DFT results

* Al$_2$CuAgSe$_4$ in I$\bar{4}$2m, (100)-oriented surface, 14.0 Å film: HSE06 electron affinity χ 4.8 eV
* WMoS4, neutral S-on-Mo antisite in a sheet, 24-atom cell: PBEsol electron affinity χ 5.0 eV
* Ca$_2$BaP$_2$ in P$\bar{3}$m1, (10$\bar{1}$1)-oriented surface, 14.5 Å film: PBEsol electron affinity χ 1.9 eV
* ZnBeMgTe$_3$ in P3m1, (11$\bar{2}$0)-oriented surface, 10.6 Å film: PBEsol electron affinity χ 3.5 eV
* RbHS in Cmcm, (100)-oriented surface, 9.8 Å film: PBEsol electron affinity χ 1.4 eV
* MnCa$_2$O$_4$, (010)-oriented slab, about 14 Å thick (on the ordered crystal's own axes), with Pb for the outermost Ca: LDA electron affinity χ 4.2 eV
* CaBa$_2$B$_2$S$_6$ in C2/m, (100)-oriented surface, 9.9 Å film: HSE06 electron affinity χ 1.7 eV
* Fr$_5$HF$_4$ in I4/m, (110)-oriented surface, 13.7 Å film: PBEsol electron affinity χ 0.8 eV
* Cu$_2$SiS$_3$ in Cmc2$_1$, (110)-oriented surface, 5.4 Å film: EV93 electron affinity χ 3.8 eV
* AuHfN in I4/mmm, (100)-oriented surface, 3.9 Å film: optB88-vdW electron affinity χ 3.9 eV
* GdS2 in P21/c, (001) surface, 11.6 Å film: r²SCAN electron affinity χ 3.9 eV
* GaIn$_2$Sc$_2$N$_5$ in Immm, (010)-oriented surface, 6.8 Å film: BEEF-vdW electron affinity χ 3.7 eV